Computed values

Task: estimate the r2SCAN+rVV10 result for ordered NaTa0.5Nb0.5Te2 in #187.
Answer: theoretical VBM–CBM gap 0.53 eV

Task: estimate the r2SCAN meta-GGA result for Ti2MnRu3Si2 in #115.
Answer: theoretical VBM–CBM gap 0.00 eV

Q: What does DD-r2SCANH with spin-orbit coupling give for BeWN2 in P63mc?
A: The theoretical VBM–CBM gap is 1.77 eV.

Q: What does r2SCAN+rVV10 give for (H3O)NO3 in #146?
A: The theoretical VBM–CBM gap is 4.27 eV.

Q: What does HSE06 hybrid DFT give for Ga7Al7O18 in R32?
A: The theoretical VBM–CBM gap is 2.61 eV.

Q: What does r2SCAN meta-GGA give for Ba10CuB5N12 in #136?
A: The theoretical VBM–CBM gap is 1.47 eV.

Task: estimate the r2SCAN meta-GGA result for Ac5Ni6Rh4B10C5 in #139.
Answer: theoretical VBM–CBM gap 0.00 eV

Task: estimate the HSEsol result for Al3TeSeS in #2.
Answer: theoretical VBM–CBM gap 2.00 eV

Q: What does LAK give for Be13Al2Si13P28 in P1?
A: The theoretical VBM–CBM gap is 0.73 eV.

Q: What does HSE06 hybrid DFT give for LiCaAs in P63mc?
A: The theoretical VBM–CBM gap is 1.58 eV.

Task: estimate the r2SCAN meta-GGA result for LaPd3O4 in #223.
Answer: theoretical VBM–CBM gap 0.00 eV

Task: estimate the HSE06 hybrid DFT result for MoO2Cl2 in #36.
Answer: theoretical VBM–CBM gap 3.31 eV

Task: estimate the G0W0 with spin-orbit coupling result for In3AsSe6 in #2.
Answer: theoretical VBM–CBM gap 1.54 eV

Task: estimate the HSE06+D3 result for PO2 in #62.
Answer: theoretical VBM–CBM gap 6.77 eV

Q: What does HSE06 hybrid DFT give for BaBAsO5 in P3121?
A: The theoretical VBM–CBM gap is 5.88 eV.

Q: What does r2SCAN meta-GGA give for MgZrBr3 in C2/m?
A: The theoretical VBM–CBM gap is 0.50 eV.